- CaPb3Te4 (space group R-3m), temperature: 300: r2SCAN+rVV10 lattice thermal conductivity along c at 300 K by the Boltzmann equation in r2SCAN 1.05 W/(m K)
- ScInTe3 (space group Pnma), temperature: 300, grain: 20: r2SCAN meta-GGA lattice thermal conductivity along c at 300 K by the Boltzmann equation in r2SCAN 0.95 W/(m K)